Computed values

At the PET-OMat-S (machine-learned potential) level, Sb substituting for Al in rhombohedral BiAlO3 [R3c] (1 in 8) shows a substitution energy of 6.6 eV. According to AM05, Ge substituting for Ga (Ge_Ga) in tetragonal magnesium gallium tin arsenide (MgGa2SnAs4) [I-42m, No. 121] (1 out of 8) (remark: doubtful: it includes the strain energy of another functional's geometry) has a substitution energy of 1.1 eV. At the PET-OMat-S (machine-learned potential) level, Bi substituting for Hf (Bi_Hf) in rhombohedral HfTi3C3N [R3m, No. 160] (1 out of 4) shows a substitution energy of 8.1 eV. According to PET-OMat-S+D3(BJ) (machine-learned potential), Se substituting for Sb (Se_Sb) (site 3 of 4) in orthorhombic Ga8As3Sb5 [Amm2, No. 38] (1 out of 10) has a substitution energy of -0.5 eV. At the optPBE-vdW level, Sr substituting for La (Sr_La) (site 2 of 2) in rhombohedral lanthanum yttrium scandium oxide (La2YScO6) [R3, No. 146] (1 out of 6) (remark: doubtful: it includes the strain energy of another functional's geometry) shows a substitution energy of 3.4 eV. At the hybrid DFT (HSE06) level, Ca substituting for Au (Ca_Au) in L12 AuCu3 [Pm-3m, No. 221] (1 out of 8) shows a substitution energy of 1.0 eV. According to DFT (r2SCAN), Co substituting for Ni (Co_Ni) in tetragonal nickel gallium silicide (Ni2GaSi) [P4/mmm, No. 123] (1 out of 16) has a substitution energy of 0.2 eV. According to BEEF-vdW, In substituting for Si in HfGe2Si3N8 [R-3m] (1 in 6) (remark: doubtful: it includes the strain energy of another functional's geometry) has a substitution energy of 5.1 eV. At the MACE-MPA-0 (machine-learned potential) level, Al substituting for Cr (Al_Cr) in monoclinic chromium tungsten nitride (CrWN2) [Cm, No. 8] (1 out of 8) shows a substitution energy of -1.4 eV. At the SevenNet-l3i5 (machine-learned potential) level, Zr substituting for Sc (site 2 of 2) in Sc6GeSe2S3 [C2/m] (1 in 18) shows a substitution energy of 0.7 eV. According to r2SCAN+D3(BJ), Bi substituting for Sb (Bi_Sb) (site 6 of 6) in triclinic Sb6Se2Te7 [P1, No. 1] (1 out of 12) (remark: doubtful: it includes the strain energy of another functional's geometry) has a substitution energy of -0.3 eV. At the SevenNet-0+D3(BJ) (machine-learned potential) level, S substituting for P (S_P) in tetragonal AgIn3P2Te2 [P-4m2, No. 115] (1 out of 8) shows a substitution energy of -0.8 eV. At the DFT (LDA) level, Ga substituting for Mg (Ga_Mg) in monoclinic magnesium lead sulfide (MgPb3S4) [C2/m, No. 12] (1 out of 6) (remark: doubtful: it includes the strain energy of another functional's geometry) shows a substitution energy of 2.4 eV. According to DFT-PBEsol, Al substituting for Pb (Al_Pb) in tetragonal La2Pd2Pb intermetallic [P4/mbm, No. 127] (1 out of 6) has a substitution energy of 0.4 eV. According to PET-OMAD-S (machine-learned potential), Te substituting for Se (Te_Se) (site 1 of 4) in monoclinic Pb7S3Se4 [Cm, No. 8] (1 out of 12) has a substitution energy of 0.4 eV. According to hybrid DFT (HSE06), Bi substituting for Ge (Bi_Ge) (site 3 of 6) in monoclinic SnSi3CGe3 [Pm, No. 6] (1 out of 12) has a substitution energy of 1.5 eV. At the hybrid DFT (HSE06) level, Fe substituting for Ni (Fe_Ni) in L12 PtNi3 [Pm-3m, No. 221] (1 out of 24) (remark: doubtful: the cell isn't fully relaxed) shows a substitution energy of -1.2 eV. At the DFT (r2SCAN) level, Nb substituting for Ta (site 2 of 3) in TiTa3Mo4 [P4/mmm] (1 in 12) shows a substitution energy of 0.1 eV. At the hybrid DFT (HSE06) level, Ge substituting for O (site 3 of 8) in Cu2Nb8O21 [C2/m] (1 in 21) shows a substitution energy of 8.3 eV. At the r2SCAN+SOC level, Cl substituting for S (site 1 of 3) in Pb5CdS3Se3 [Pmm2] (1 in 6) (remark: doubtful: it includes the strain energy of another functional's geometry) shows a substitution energy of -0.4 eV. At the MACE-MPA-0 (machine-learned potential) level, Ru substituting for Fe (Ru_Fe) (site 3 of 5) in monoclinic Fe5Co3Pt8 intermetallic [Pm, No. 6] (1 out of 10) shows a substitution energy of 0.7 eV. At the MS1 level, Zr substituting for Ti (Zr_Ti) in hexagonal Ti2Pd2InGa intermetallic [P-6m2, No. 187] (1 out of 12) (remark: doubtful: it includes the strain energy of another functional's geometry) shows a substitution energy of -0.3 eV. According to hybrid DFT (HSE06), Ir substituting for Zn in zinc-blende ZnS [F-43m] (1 in 16) (remark: doubtful: it includes the strain energy of another functional's geometry) has a substitution energy of 3.3 eV. According to rev-vdW-DF2, In substituting for Al (In_Al) in tetragonal V2Ir3Al intermetallic [P4/mmm, No. 123] (1 out of 4) (remark: doubtful: it includes the strain energy of another functional's geometry) has a substitution energy of 2.5 eV.